Simulation summary

Within DFT-r2SCAN, tetragonal ordered Ta0.375Nb0.625 (P4/mmm) is found to have a Bader partial charge averaged over Ta sites of -0.11 e and a Bader partial charge averaged over Nb sites of 0.07 e.
Sc4IrCu2Ga (R-3m) was studied in DFT-r2SCAN, where its heat of formation equals -0.63 eV/atom.
PuIrSn (P-62m) was studied in DFT-r2SCAN, where its unscreened plasma frequency equals 1.11 eV, its root-mean-square Fermi velocity equals 1.21 ×10⁵ m/s, its product of resistivity and mean free path equals 64.6 ×10⁻¹⁶ Ω m², its plasma frequency along the direction where it is lowest equals 0.70 eV, its highest plasma frequency ω_p in any direction equals 1.65 eV and its electrical resistivity times electron mean free path (ρ·λ) for transport along the best axis equals 36.6 ×10⁻¹⁶ Ω m².
ErU2O2S3 (I4/mmm) was studied in DFT-r2SCAN (remark: 4f levels left out), where its calculated VBM–CBM gap equals 0.00 eV.